Relaxed structures from a DFT study of gaseous LaCp2(SH); name: bis(cyclopentadienyl)(sulfanyl)lanthanum

They can include metastable forms and fragments. An ion may have rearranged or come apart. Learned potentials proposed many of the starting structures.

The neutral form of LaCp2(SH) (10 C, 11 H, 1 La and 1 S atoms, singlet), relaxed in ωB97X-D3(BJ):
23
pbc="F F F"
La 0.414 -0.516 -0.052
C 2.769 0.891 0.43
C 1.998 1.046 1.604
C 0.869 1.847 1.287
C 0.954 2.2 -0.085
C 2.123 1.603 -0.617
H 3.704 0.333 0.35
H 2.23 0.62 2.581
H 0.095 2.173 1.985
H 0.25 2.834 -0.628
H 2.488 1.711 -1.641
C -2.311 -0.065 0.101
C -2.178 -1.467 0.286
C -1.762 -2.034 -0.941
C -1.642 -0.984 -1.89
C -1.989 0.231 -1.248
H -2.644 0.654 0.852
H -2.37 -2.013 1.211
H -1.587 -3.094 -1.131
H -1.378 -1.099 -2.944
H -2.021 1.218 -1.713
S 1.502 -2.637 1.273
H 0.489 -3.45 0.927

The cation of LaCp2(SH) (10 C, 11 H, 1 La and 1 S atoms, charge +1, doublet), relaxed in ωB97X-D3(BJ):
23
pbc="F F F"
La 0.896 -0.231 -0.063
C 0.364 0.42 -2.772
C -0.869 -0.124 -2.266
C -1.364 0.782 -1.273
C -0.474 1.863 -1.19
C 0.597 1.637 -2.123
H 0.963 -0.008 -3.579
H -1.459 -0.908 -2.742
H -2.306 0.677 -0.733
H -0.598 2.75 -0.565
H 1.422 2.324 -2.324
C -0.799 -0.866 1.939
C 0.378 -1.593 2.255
C 1.39 -0.664 2.599
C 0.834 0.642 2.513
C -0.519 0.516 2.111
H -1.767 -1.298 1.675
H 0.476 -2.681 2.257
H 2.401 -0.91 2.933
H 1.343 1.575 2.766
H -1.233 1.334 1.998
S -0.216 -2.555 -1.155
H 0.54 -2.681 -2.261

The anion of LaCp2(SH) (10 C, 11 H, 1 La and 1 S atoms, charge -1, doublet), relaxed in ωB97X-D3(BJ):
23
pbc="F F F"
La 0.537 -0.585 -0.257
C 2.056 1.039 1.472
C 0.833 1.723 1.258
C 0.821 2.185 -0.086
C 2.032 1.777 -0.702
C 2.789 1.063 0.262
H 2.359 0.544 2.396
H 0.046 1.876 1.999
H 0.02 2.755 -0.56
H 2.327 1.97 -1.734
H 3.761 0.595 0.092
C -1.972 0.135 -1.298
C -2.179 -0.02 0.098
C -2.077 -1.399 0.404
C -1.798 -2.094 -0.798
C -1.742 -1.148 -1.855
H -1.984 1.079 -1.848
H -2.378 0.782 0.812
H -2.161 -1.844 1.397
H -1.644 -3.171 -0.895
H -1.551 -1.368 -2.906
S 1.398 -2.497 1.598
H 0.507 -3.398 1.149

The neutral form of LaCp(SH) (5 C, 6 H, 1 La and 1 S atoms, doublet), relaxed in ωB97X-D3(BJ):
13
pbc="F F F"
La -0.635 -1.604 0.152
C 0.813 0.681 0.569
C 0.607 0.628 -0.829
C -0.774 0.831 -1.08
C -1.421 1.01 0.17
C -0.44 0.915 1.192
H 1.769 0.553 1.078
H 1.377 0.452 -1.581
H -1.246 0.877 -2.063
H -2.484 1.213 0.319
H -0.61 1.037 2.263
S 1.798 -2.685 -0.161
H 1.244 -3.909 -0.03

The cation of LaCp(SH) (5 C, 6 H, 1 La and 1 S atoms, charge +1, singlet), relaxed in ωB97X-D3(BJ):
13
pbc="F F F"
La -0.659 -1.575 0.137
C 0.815 0.614 0.57
C 0.607 0.572 -0.831
C -0.774 0.806 -1.078
C -1.417 1.004 0.172
C -0.437 0.874 1.191
H 1.773 0.494 1.076
H 1.378 0.411 -1.586
H -1.246 0.88 -2.061
H -2.471 1.249 0.321
H -0.604 1.012 2.263
S 1.747 -2.538 -0.137
H 1.287 -3.804 -0.038

The anion of LaCp(SH) (5 C, 6 H, 1 La and 1 S atoms, charge -1, singlet), relaxed in ωB97X-D3(BJ):
13
pbc="F F F"
La -0.536 -1.68 0.128
C 0.779 0.756 0.542
C 0.54 0.711 -0.851
C -0.858 0.824 -1.064
C -1.481 0.936 0.205
C -0.471 0.894 1.199
H 1.753 0.665 1.027
H 1.298 0.583 -1.626
H -1.363 0.819 -2.031
H -2.555 1.023 0.387
H -0.626 0.953 2.277
S 2.016 -2.62 -0.151
H 1.504 -3.863 -0.041
